Computed values

r²SCAN run on Hf3Zr3GeBi2 in P3, 2 + 2 superlattice finished: theoretical density = 10.71 g/cm3, ⟨dNN⟩ = 2.834 angstrom, cell parameter a = 7.724 angstrom, unit-cell edge length c = 7.804 angstrom, average nearest-neighbor distance around Zr (CN = 8) = 3.073 angstrom, average nearest-neighbor distance around Hf (CN = 8) = 3.051 angstrom
PET-OMat-S (machine-learned potential) run on Hf4Ga2BC in R3m, No. 160, 1 + 1 superlattice finished: B0 = 118 GPa
SevenNet-0 (machine-learned potential) run on Ti3SnN in Cmcm, No. 63 finished: B0 = 137 GPa
PET-OMat-S (machine-learned potential) run on SrCaMgH6 in P3m1, No. 156, 1 + 1 superlattice finished: elastic Debye temperature θD = 523.1 K
SevenNet-0 (machine-learned potential) run on galena (PbS) in Fm-3m finished: B0 = 50 GPa [experimental value: bulk modulus = 62.8 GPa (rocksalt (B1))]
HSE12 run on Cr2B in I4/mcm finished: theoretical bandgap energy = 0.00 eV [experimental value: band gap = 0 eV (tetragonal, metallic, no gap)]
PBEsol run on TaMnO2F4 in P4/mmm, 1 + 1 superlattice finished: reflectance at 589 nm = 6.194 %, real refractive index (589 nm) = 1.599, real refractive index (193 nm) = 1.057, Im(ñ) at 193 nm = 0.855
SOGGA run on Cs2MnCdBr6 in P-3m1, No. 164, 1 + 1 superlattice finished: formation enthalpy = -1.35 eV per atom
PET-OMAD-S (machine-learned potential) run on LaScPd2Ga2 in P-3m1, No. 164 finished: elastic stiffness coefficient c44 = 10.37 GPa, ν (Hill average) = 0.401, polycrystalline longitudinal sound velocity = 3.886 km s⁻¹, vt (polycrystal) = 1.579 km s⁻¹, elastic Debye temperature θD = 197.7 K
PBEsol run on Li2Se2AsPS2 in Pm, 3 + 3 superlattice finished: volume per atom = 19.1 Å³ per atom
r²SCAN run on Cu2Al in Pnma, No. 62 (remark: doubtful: it includes the strain energy of another functional's geometry) finished: formation enthalpy = -0.21 eV per atom [experimental value: Cu2Al (phase not stated): formation enthalpy = -16.5 kcal/mol (298 K)]
PBEsol+SOC run on Nd2InTl in P4/mmm finished: magnetic moment = 1.91 μB/atom
r²SCAN run on MgY3Al2 in P4/mmm, No. 123 finished: average DOS within approximately ±0.4 eV of the Fermi level = 0.531 states/eV per atom
PET-OMat-S (machine-learned potential) run on FeMoCoPt in P4/mmm, No. 123, 2 + 2 superlattice finished: B0 = 196 GPa
HSE06 run on MnFeNi4Ga2 in P4/mmm, No. 123 finished: theoretical bandgap energy = 0.00 eV
PET-OMat-S (machine-learned potential) run on LaMn2 in Fd-3m, No. 227 (remark: not the ground state) finished: volume per atom = 17.6 Å³ per atom
r²SCAN run on VZnAlGa in Pmm2, No. 25, 4 + 4 superlattice finished: average DOS within approximately ±0.4 eV of the Fermi level = 0.522 states/eV per atom
GW (G0W0 from HSE06) run on Na2GeO3 in Cmc2_1, No. 36 finished: theoretical bandgap energy = 6.40 eV
SevenNet-l3i5 (machine-learned potential) run on Mo2Ni3Pt3 in R-3m, No. 166, 1 + 1 superlattice finished: volume per atom = 14.0 Å³ per atom
PBEsol run on In2NbVO8 in Amm2, 1 + 1 superlattice finished: direction-averaged hole mass mh (harmonic mean) = 1.637 m_e
r²SCAN run on CaMgSn2O6 in C2/m, No. 12, 2 + 2 superlattice finished: formation enthalpy = -2.30 eV per atom
PBEsol run on Ba2Sr2AgAuO4F2 in C2/m, No. 12, 4 + 4 superlattice finished: elastic Debye temperature θD = 166.4 K
WC run on BeHgSi2As4 in I-4, No. 82 finished: theoretical bandgap energy = 0.99 eV
MACE-MPA-0 (machine-learned potential) run on Ru4SiGe in Pmc21, 1 + 1 superlattice finished: formation enthalpy = -0.24 eV per atom